Simulation summary

r²SCAN+rVV10 run on SnMg₂₂Te₂₄ [P-42m] finished: formation energy per atom = -0.97 eV atom⁻¹
r²SCAN run on Tl2CdO2 [P63mc] finished: mean atomic volume = 19.1 A^3/atom
r²SCAN run on IrSi₆₄ [R-3m] finished: bulk modulus B = 97 GPa
r²SCAN run on (1 1 1)-oriented TiCs₂TeS₂ surface [Cmcm] finished: E_surf = 0.19 J/m^2
r²SCAN run on Pd₉Rh₂₆Nb₉ [Cm] finished: theoretical band gap = 0.00 eV
r²SCAN run on (0001)-oriented Ru₃Mn surface [P6₃/mmc] finished: work function Φ = 4.80 eV
r²SCAN run on Ti₁₀O₁₃ [C2/m] finished: mean atomic volume = 10.1 A^3/atom
HSEsol run on SiAs₂O₅ [P2₁] finished: net magnetic moment μ = 0.00 μ_B/atom